DFT results

Q: What does r²SCAN+D3(BJ)-ATM give for a neutral Ga antisite on the P site (site 2 of 5) in Ga4In3P5As2 [Cm] (42-atom cell)?
A: The calculated HOMO-LUMO gap is 0.000 eV.

Task: estimate the r²SCAN result for substitutional Gd on the Cd site in chalcopyrite SnCdAs2 (1 in 8).
Answer: calculated HOMO-LUMO gap 0.000 eV

Q: What does HSE06 give for substitutional Mg on the Pb site in pyrite-type PbO2 (25% Mg)?
A: The calculated HOMO-LUMO gap is 0.000 eV, the cell spin magnetic moment is 2 μB and the largest on-site spin moment is 0.312 μB.

Q: What does r²SCAN give for substitutional Te on the S site (site 2 of 3) in V5S8 [C2/m] (1 in 16) (remark: doubtful: the moment doesn't fit the electron count, so bands are partly filled on this k-mesh)?
A: The calculated HOMO-LUMO gap is 0.000 eV.

Q: What does HSE06 give for a neutral Sb-on-B antisite (next to 2 P and 2 Sb) in B4P2AsSb [P-4m2] (32-atom cell)?
A: The calculated HOMO-LUMO gap is 0.000 eV.

Task: estimate the r²SCAN+D3(BJ)-ATM result for a neutral Sb-on-In antisite (site 2 of 4) in In2PSb [P1] (32-atom cell).
Answer: calculated HOMO-LUMO gap 0.000 eV

Q: What does HSE06 give for a neutral vanadium-site vacancy in VCa2O3 [Immm] (36-atom cell)?
A: The calculated HOMO-LUMO gap is 0.050 eV, the cell spin magnetic moment is 1 μB and the largest on-site spin moment is 2.403 μB.

Task: estimate the LAK result for Rb2PdF3Cl [Amm2].
Answer: calculated HOMO-LUMO gap 2.050 eV

Q: What does HSE06 give for substitutional Pd on the Zn site in ZnO (1 in 18)?
A: The calculated HOMO-LUMO gap is 1.016 eV, the cell spin magnetic moment is 2 μB and the largest on-site spin moment is 1.324 μB.

Q: What does r²SCANh give for CrCdF6 [R-3]?
A: The calculated HOMO-LUMO gap is 2.183 eV and the largest on-site spin moment is 1.743 μB.

Q: What does revPBE0 give for a neutral Sb antisite on the S site in SbSBr [C2/m] (36-atom cell)?
A: The calculated HOMO-LUMO gap is 1.169 eV, the cell spin magnetic moment is 1 μB and the largest on-site spin moment is 0.232 μB.

Q: What does LDA give for substitutional Y on the Cr site in C40 CrSi2 (5.56% Y)?
A: The calculated HOMO-LUMO gap is 0.000 eV.

Q: What does LDA give for Al5Ga2GeSb8 [P1] (close pair)?
A: The calculated HOMO-LUMO gap is 0.000 eV.

Task: estimate the HSE06 result for a neutral S-site vacancy (next to 6 Pb) in Pb3MgS2Se2 [Pmm2] (32-atom cell).
Answer: calculated HOMO-LUMO gap 0.000 eV

Task: estimate the GAM result for a neutral Sb antisite on the In site (site 2 of 4) in In8P5As2Sb [Amm2] (32-atom cell).
Answer: calculated HOMO-LUMO gap 0.000 eV

Task: estimate the LDA result for substitutional P on the S site (site 2 of 2) in In2ZnS2Se2 [P1] (1 in 10).
Answer: calculated HOMO-LUMO gap 0.335 eV

Task: estimate the LDA result for Sn substituting for Ga (next to 4 P) in In5Ga2P5As2 [Cm] (1 in 6).
Answer: calculated HOMO-LUMO gap 0.000 eV

Task: estimate the HSE06 result for substitutional N on the O site (site 3 of 6) in α-CuI2O6 (1 in 24).
Answer: calculated HOMO-LUMO gap 2.542 eV, cell spin magnetic moment 5 μB and largest on-site spin moment 0.770 μB

Q: What does GGA-PBEsol give for Al substituting for Zn (site 1 of 3) in Hg2Zn5Te7 [I-4m2] (1 in 10)?
A: The calculated HOMO-LUMO gap is 0.000 eV.

Task: estimate the rVV10 result for a neutral Se-site vacancy (site 7 of 8) in PtSn2TiSe8 [P3m1] (36-atom cell).
Answer: calculated HOMO-LUMO gap 0.000 eV

Q: What does HSE06 give for substitutional As on the Ge site (site 5 of 6) in Sn5Ge6Si5 [P1] (1 in 12)?
A: The calculated HOMO-LUMO gap is 0.000 eV.

Task: estimate the HSE06 result for substitutional Bi on the As site in Ag3AsS4 [Pmn2_1] (1 in 4).
Answer: calculated HOMO-LUMO gap 1.024 eV

Task: estimate the r²SCAN result for Au substituting for W in WO3 [Pm-3m] (1 in 8).
Answer: calculated HOMO-LUMO gap 0.000 eV

Q: What does LDA give for substitutional Cd on the Ag site (next to 6 Ag and 3 Se) in Ag3CsSe2 [C2/m] (1 in 18)?
A: The calculated HOMO-LUMO gap is 0.000 eV.

Task: estimate the SOGGA result for substitutional Si on the In site in Ga5InP6 [R3] (1 in 4).
Answer: calculated HOMO-LUMO gap 0.000 eV

Task: estimate the TASK result for Hg3BeSe2Te2 [Pmm2].
Answer: calculated HOMO-LUMO gap 0.182 eV

Q: What does HSE06 give for Sn2PbS3 [P-3m1]?
A: The calculated HOMO-LUMO gap is 0.157 eV.

Q: What does rVV10 give for a neutral Ga-site vacancy in AlGaSeS [P-3m1] (32-atom cell)?
A: The calculated HOMO-LUMO gap is 0.000 eV.

Q: What does r²SCANh give for VNb4Ta2N7 [P-6m2] (remark: doubtful)?
A: The calculated HOMO-LUMO gap is 0.175 eV.

Q: What does HISS give for Cu2ZnGeTe4 [I-4]?
A: The calculated HOMO-LUMO gap is 1.036 eV.

Q: What does LDA give for substitutional Bi on the Te site (site 1 of 2) in In2Ag2SeTe3 [C2] (1 in 12)?
A: The calculated HOMO-LUMO gap is 0.000 eV.

Task: estimate the HISS result for substitutional Cl on the O site (site 7 of 7) in MnCaP2O7 [P-1] (1 in 28).
Answer: calculated HOMO-LUMO gap 3.339 eV, cell spin magnetic moment 19 μB and largest on-site spin moment 4.487 μB